In7P5As2 (No. 5), C2 ordering, 48% unlike pairs by r2SCAN -> formation energy -0.37 eV per atom
MgGe2WO5 (No. 156) by rVV10 -> formation energy -1.49 eV per atom
VWMoSi6 (Fmm2) by PBEsol -> formation energy -0.53 eV per atom
ordered Cd0.5Hg0.5S0.5Te0.5 (No. 25) by SCAN (remark: doubtful: it includes the strain energy of another functional's geometry) -> formation energy -0.36 eV per atom
Hf2CS2 (No. 139) by PBE+D3(BJ) -> formation energy -0.91 eV per atom
RuFe (R-3m) by PET-OMat-S (machine-learned potential) (remark: not the ground state) -> formation energy 0.17 eV per atom
Ga2PBr (No. 160) by rev-vdW-DF2 -> formation energy -0.34 eV per atom
AgCu2Sn (No. 166) by PBEsol -> formation energy 0.08 eV per atom